Simulation summary

- Ti [P63/mmc], P bound to a monovacancy: r²SCAN+rVV10 on rescaled r²SCAN geometries (remark: not checked against measurements) log10 of the vacancy-to-host-atom ratio at which half of the phosphorus is trapped at 100 °C -43.4, log10 of the vacancy-to-host-atom ratio at which half of the phosphorus is trapped at 400 °C -24.4, log10 of the vacancy-to-host-atom ratio at which half of the phosphorus is trapped at 800 °C -15.6